Calculated properties

PBE run on MoCrMg2O8 in Amm2 (remark: doubtful: it includes the strain energy of another functional's geometry) finished: ΔH_mix relative to MgCrO4 (Cmcm) and MgMoO4 (Cmcm) = 5.625 meV/atom